Simulation summary

| Crystal | Symmetry | System | Functional | Remark | Result |
|---|---|---|---|---|---|
| surface reaction SiHCl$_2$_ads → SiHCl_ads + Cl_ads on single-crystal Mo(321) | - | - | rev-vdW-DF2 | - | Cl-Si distance in the transition state (breaking bond) 2.60 Å; magnitude of the transition state's imaginary frequency (rigid slab) 117 cm-1; net Bader charge on the adsorbate in the transition state -1.01 e; zero-point correction to the forward barrier -0.01 eV |
| the gas-phase dissociative ionization e⁻ + BH2F → BH2⁺ + F + 2 e⁻ | - | - | PBE0-D3(BJ)//ωB97X-D3(BJ) | not checked against measurements | thermochemical threshold energy at 0 K 15.54 eV |
| clean RuAl(110) | - | Al atom (bonded to H and N, and to 2 Ru of the surface) of intact adsorbed AlH3(NMe3), adsorbed at a surface density of 1.00 × 10¹⁴ per cm² | RPBE ΔSCF on r2SCAN+rVV10 geometries | its lab check passed, but had no case like this; partly dissociated, with a bond stretched by over 18%; its calibration, in a metal, may not carry over | core-level Al 2p3/2 binding energy (from the Fermi level, calibrated to one measured line) 72.81 eV |
| MoSi$_2$ | I4/mmm, No. 139 | C11b crystal, one-dimensional strain along the normal to (110), laterally clamped | r²SCAN | - | stiffness of the softest long-wavelength acoustic wave (at 6% tensile strain) 128.6 GPa; stiffness of the softest long-wavelength acoustic wave (at 9% tensile strain) 114.6 GPa |